{"compound": "OH/H2O-terminated GaN(0001) (3:1, one adsorbate on each top Ga atom)", "system": "F atom (in C5HF6O2, which has no bond to the surface; bonded to C; one of 6 alike) of reacted hexafluoroacetylacetone (enol) (split into C5HF6O2 (with no bond to the surface) and H (on O)), adsorbed at an areal density of 0.95/nm²", "method": "r2SCAN on r2SCAN+rVV10 geometries", "remark": "the slab has an unscreened polarization field; the surface is metastable, as it has a lower form; other products may be lower", "ground-state Bader charge of F [e]": -0.66, "Q_Bader of F (final state, incl. core-hole charge) [e]": 0.07, "adsorbate Bader electron gain in the core-hole state (overstates charge transfer)": 0.06, "range of initial-state F 1s core-level shifts among like atoms (max − min) [eV]": 0.13}
{"compound": "amorphous In-Ga-Zn oxide (In:Ga:Zn = 1:3:6)", "system": "O atom (bonded to 1 Ga and 2 Zn; 3.95 Å from the defect) at an O vacancy holding one H (charge +1; as H on metal; the missing O was bonded to 1 Ga and 3 Zn; nearest metals Ga at 1.7 Å, Zn at 2.0 Å, Zn at 2.1 Å, Zn at 2.6 Å and Zn at 3.4 Å)", "method": "LAK on r2SCAN geometries", "remark": "such values missed their lab check; a learned potential made the glass", "oxygen-17 quadrupolar coupling C_Q [MHz]": 5.03}
{"compound": "the aqueous reaction SiF3(NHSiF3) + H2O → SiF3(NH2) + SiF3(OH)", "system": "undissociated molecules at 1 mol/L in pure water, no explicit solvent", "method": "ωB97M-V/C-PCM//B3LYP-D4", "remark": "checked against only a few measurements", "reaction Gibbs energy Δ_rG at 25 °C [kJ mol⁻¹]": -57.0}
{"compound": "H-covered diamond(110)", "system": "neutral S atom on C's site, 1.07 nm² cell", "method": "r2SCAN+rVV10", "remark": "a carrier lies partly on the slab's underside; includes a rearrangement of the surface; the reference's carrier lies at the surface, so it depends on that one's depth", "Bader charge of the S atom (in the top atomic layer, without that site's H) [e]": 0.00}